PBEsol ΔSCF on r2SCAN+rVV10 geometries predicts that a surface Co atom (bonded to 9 Co, and to S of the adsorbate; 0.1 Å above the adsorbate-free surface's top heavy atom; one of 2 alike) beside intact adsorbed MeSH on bare (0001)-oriented cobalt surface (coverage 1.19 per nm²) (remark: its lab check passed, but had no case like this; its calibration, in a metal, may not carry over; at best metastable, as a reacted form is lower; about the mean of a spin-split line) has a BE(Co 2p3/2) relative to the Fermi edge with single-line experimental calibration of 778.23 eV.
PBEsol ΔSCF on r2SCAN+rVV10 geometries gives a surface Co atom (bonded to H and 7 Si; 0.6 Å below the adsorbate-free surface's top heavy atom) beside reacted SiH2(NHtBu)2 (split into C8H21N2Si (on Co and Si) and H (on Co and Si)) on adsorbate-free (111) surface of CoSi2 with Si/Co/Si as its top three atomic layers (coverage 0.91 per nm²) (remark: its lab check passed, but had no case like this; its calibration, in a metal, may not carry over; other products may be lower) a BE(Co 2p3/2) relative to the Fermi edge with single-line experimental calibration of 778.54 eV.